Ru-decorated Σ3 (112)[11̄0] coherent twin boundary of bcc W, substituting for W, 2.71 solute atoms per nm²
functional: r2SCAN + Landauer transport
remark: this method missed its lab check on pure metals' clean boundaries; the functionals differ widely on the added resistance; may not be converged
specific resistance added to the clean boundary's: 0.084 fΩ m²
specific resistance: 1.08 fΩ m²
mean electron reflection probability: 47.5 %
Landauer conductance per area: 0.4399 ×10¹⁵ S/m²

Mn substituting for Si at the (101) twin boundary in MnP-type NiSi, 0.99 solute atoms per nm²
functional: r2SCAN + Landauer transport
remark: this method missed its lab check on pure metals' clean boundaries; a lower structure may exist; what a magnetic solute adds depends strongly on the functional; may not be converged
specific resistance added to the clean boundary's: 0.43 fΩ m²
specific resistance: 2.10 fΩ m²
mean electron reflection probability: 56.7 %
Landauer conductance per area: 0.2699 ×10¹⁵ S/m²

Mn at the Σ19 (331)[11̄0] symmetric-tilt GB of fcc Cu, substituting for Cu, 3.59 solute atoms per nm²
functional: LDA + Landauer transport
remark: the same calculation in r2SCAN missed its lab check on pure metals' clean boundaries; what a magnetic solute adds depends strongly on the functional; may not be converged
specific resistance added to the clean boundary's: 0.144 fΩ m²
specific resistance: 0.390 fΩ m²
mean electron reflection probability: 31.1 %
Landauer conductance per area: 0.7979 ×10¹⁵ S/m²

W substituting for Al at the Σ5 (310)[001] symmetric tilt grain boundary in θ-CuAl2, 1.1 solute atoms per nm²
functional: LAK + Landauer transport
remark: the same calculation in r2SCAN missed its lab check on pure metals' clean boundaries; may include another fault beside the boundary; may not be converged
specific resistance added to the clean boundary's: 0.262 fΩ m²
specific resistance: 0.786 fΩ m²
mean electron reflection probability: 41.7 %
Landauer conductance per area: 0.5303 ×10¹⁵ S/m²

Mn-doped Σ5 (001) twist grain boundary of bcc Mo, substituting for Mo, 1.01 solute atoms per nm²
functional: PBEsol + Landauer transport
remark: the same calculation in r2SCAN missed its lab check on pure metals' clean boundaries; what a magnetic solute adds depends strongly on the functional; the functionals differ on the solute's moment; may not be converged
specific resistance added to the clean boundary's: 0.010 fΩ m²
specific resistance: 1.08 fΩ m²
mean electron reflection probability: 57.9 %
Landauer conductance per area: 0.5363 ×10¹⁵ S/m²

Ru at the Σ3(111)[11̄0] symmetric tilt CTB of fcc Ir, substituting for Ir, 1.3 solute atoms per nm²
functional: PBEsol with spin–orbit coupling + Landauer transport
remark: the same calculation in r2SCAN missed its lab check on pure metals' clean boundaries; the solute hardly binds there; the solute's site lies off the boundary plane; may not be converged
specific resistance added to the clean boundary's: 0.006 fΩ m²
specific resistance: 0.143 fΩ m²
mean electron reflection probability: 20.6 %
Landauer conductance per area: 1.439 ×10¹⁵ S/m²

Ta_Ni substitution at the Σ3 (111)[11̄0] STGB in CsCl-type NiAl, 1.76 solute atoms per nm²
functional: r2SCAN + Landauer transport
remark: this method missed its lab check on pure metals' clean boundaries; may not be converged
specific resistance added to the clean boundary's: 0.746 fΩ m²
specific resistance: 1.45 fΩ m²
mean electron reflection probability: 60.9 %
Landauer conductance per area: 0.4216 ×10¹⁵ S/m²

Mg at the Σ3(111)[11̄0] symmetric tilt CTB of fcc Rh, substituting for Rh, 3.2 solute atoms per nm²
functional: PBEsol + Landauer transport
remark: the same calculation in r2SCAN missed its lab check on pure metals' clean boundaries; may not be converged
specific resistance added to the clean boundary's: 0.221 fΩ m²
specific resistance: 0.299 fΩ m²
mean electron reflection probability: 39.7 %
Landauer conductance per area: 1.329 ×10¹⁵ S/m²